| compound | case | functional | remark | vacuum work function [eV] |
|---|---|---|---|---|
| Cd4SSeTe2 | sheet | LDA | doubtful | 5.31 |
| FeI2 (ferrous iodide) | free-standing 2D crystal, +0.5% biaxial strain in its plane | GGA-PBE | not the ground state | 4.92 |
| WS2 (tungsten disulphide) | free-standing 2D crystal | GGA-PBE | doubtful | 5.60 |
| SnSTe | free-standing 2D crystal | GGA-PBEsol | doubtful | 4.87 |
| C (carbon) | free-standing 2D crystal, -0.5% biaxial strain in its plane | GGA-PBEsol | - | 4.26 |
| ordered Hf0.5Ti0.5STe0.25Se0.75 | free-standing 2D crystal | GGA-PBEsol | doubtful | 5.35 |
| YCI | free-standing 2D crystal | GGA-PBEsol | - | 4.50 |
| TaTiS2Se2 | free-standing 2D crystal | PW91 | - | 5.69 |
| NiSe (nickel(II) selenide) | free-standing 2D crystal, +4% biaxial strain in its plane | GGA-PBE | - | 4.63 |
| ordered Hf0.5Zr0.5Se5 | free-standing 2D crystal | LDA | - | 5.16 |
| VOCl | sheet, -2.4% biaxial strain in its plane | LDA | - | 5.18 |
| HfSSe | sheet, on the lattice of MoSSe | GGA-PBEsol | - | 5.43 |
| ZrSeTe | free-standing 2D crystal | GGA-PBEsol | - | 4.95 |
| CrSe2 (chromium diselenide) | free-standing 2D crystal | GGA-PBEsol | not the ground state | 5.39 |
| Bi3O4 | sheet | LDA | - | 4.94 |
| MoReS3Se | free-standing 2D crystal | GGA-PBEsol | doubtful | 4.59 |